Computed values

| Crystal | Symmetry | System | Method | Remark | Result | observed |
|---|---|---|---|---|---|---|
| tetragonal hafnium oxide | - | under uniaxial strain of +2.4% in the [001] direction | HSE06@PBE | - | calculated direct gap E$_g$,dir 6.532 eV | unstrained HfO2 (phase not stated): smallest direct gap = 5.9 eV |
| GeBiGaTe$_4$ | I$\bar{4}$m2 | - | PET-MAD-S 1.6 (machine-learned potential) | - | V/N 30.4 Å3/atom | - |
| W$_3$MoS$_4$Se$_4$ | Cm | - | PBE+D3(BJ) | - | a 25.60 Å; lattice parameter b 3.216 Å; unit cell dimension c 5.557 Å; mass per unit volume 8.082 g/cm³; mean distance to the closest neighbouring atom 2.445 Å; ∠(a, c) of the conventional cell 101.4 ° | - |
| Mg$_2$Sb$_2$O$_7$ | C2/m | - | DFT-PBEsol | - | hole effective mass (harmonic mean over directions) 4.091 mₑ | - |
| cubic potassium hexabromoplatinate(IV) | - | +1.5% (001) biaxial strain | DFT (LDA) | doubtful | one-third of the trace of the high-frequency dielectric tensor 4.943; isotropically averaged refractive index n(λ → ∞) 2.223 | - |
| MnCdPI | P3m1 | - | DFT-PBE | - | mass per unit volume 5.688 g/cm³; mean distance to the closest neighbouring atom 2.679 Å; a 3.907 Å; unit cell dimension c 7.183 Å; ⟨d⟩ from the Cd site to its 4 NNs 2.857 Å | - |
| ScAlN$_2$ | R$\bar{3}$m | (10$\bar{1}$0) biaxial strain, ε$_∥$ = +1%, ε$_⊥$ = 0 | DFT-PBEsol | - | mean distance to the closest neighbouring atom 2.116 Å; minimum first-shell distance around N 2.088 Å; d$_{max}$ from N to its first coordination shell 2.205 Å | - |
| GeSi$_3$ | P$\bar{3}$m1 | - | SCAN | - | calculated direct gap E$_g$,dir 1.014 eV | - |